First-principles data

1. Mg8SSe7 in P3m1: DFT (PBEsol) hole mass (harmonic mean over directions) 0.690 m_e
2. YLiO2 in P4/nmm, on the lattice of LiBiO2: rev-vdW-DF2 (remark: doubtful) hole mass (harmonic mean over directions) 3.338 m_e
3. Pb2Sn6Se7S in Cm, +2% biaxial strain in the (010) plane, other dimensions held: r2SCAN+rVV10 hole mass (harmonic mean over directions) 0.274 m_e, energy relative to the unstrained cell 3.155 meV/atom, mean in-plane stress, positive in tension 0.900 GPa
4. CaAg2S2 in P-3m1, at 10 GPa: WC+SOC hole mass (harmonic mean over directions) 0.381 m_e